Computed values

Crystal; Symmetry; System; Theory; Calculated band gap [eV]
NiAs-type IrSn; P6₃/mmc; under 12 GPa pressure; SG4; 0.00